HSE06 predicts that K2Zr6O13 [C2/m] has a calculated direct gap E$_{g}$^dir of 6.14 eV and a calculated E$_{g}$ (with SOC) of 6.10 eV.